DFT results

| Compound | Space group | System | Method | Result |
|---|---|---|---|---|
| As1 S2 Sb2 | C2/m | point defect Si_{As}, 1 out of 6 | rVV10 | substitution energy 1.0 eV |
| rhombohedral aluminium carbide | - | point defect W_{Al} (4-fold site), 1 out of 28 | r2SCAN meta-GGA | unit-cell parameter a 3.352 Å; lattice parameter c 24.84 Å; average of the 4 shortest interatomic distances from the doping site 2.133 Å; per-atom volume change ΔV/V_0 0.462 % |